DFT results

| formula | symmetry | case | theory | computed band gap [eV] |
|---|---|---|---|---|
| TeP₂O₆F₂ | #147 | -0.5% (0001) biaxial strain | HSE06+D3 | 5.2 |
| AlInGaBSb₂As₂ | #6 | - | HSE | 0.2 |
| HgZn3Te4 | P3m1 | - | DD-RSH-CAM | 1.5 |
| O (oxygen) | #136 | - | HISS | 5.3 |